Computed values

According to HSE06 hybrid DFT, Cd2SnSiP4 [#82] has a theoretical least direct gap of 2.03 eV and a theoretical band gap with spin-orbit coupling of 2.02 eV. According to r2SCAN meta-GGA, AgTe3 [Im-3m] has a spin polarisation of the current, negative for the minority spin of 0.00 %, a lowest plasma frequency of any direction of 6.53 eV, a highest plasma frequency of any direction of 6.53 eV, a resistivity times mean free path of 12.2 10⁻¹⁶ Ω m², a resistivity times mean free path, along the best axis of 12.2 10⁻¹⁶ Ω m² and a resistivity times mean free path, along the worst axis of 12.2 10⁻¹⁶ Ω m². According to optB86b-vdW, HfBi2H [#160] has a net moment of 0.00 μB/atom. At the r2SCAN meta-GGA level, MgHgTe2 [#122] shows a volume of 34.9 Å³/atom. At the r2SCAN meta-GGA level, Na3Mg2SbS6 (10-1) [#12] shows a surface energy of 0.38 J/m2. At the r2SCAN+DMFT at 600 K with a fixed double counting level, Lu6Mn23 [#225] shows a daylight transmittance of a metal's 10 nm film by DMFT of 23 %, a paramagnet's gap in DMFT's optics of 0.0 eV, a weight of the conductivity under 0.5 eV by DMFT, as a share of the bands' of 100 %, an absorption coefficient at 5000 nm by DMFT of 24.0 per μm, a reflectance at 5000 nm by DMFT of 81 % and a solar absorptance of a flat surface by DMFT of 36.9 %. At the r2SCAN+U level, Mn3Al2Ge3O12 [Ia-3d] shows an energy of formation of -2.36 eV/atom. According to r2SCANh, M-LiTa3O8 (remark: without LO-TO splitting) has a top optical phonon of 927 cm-1.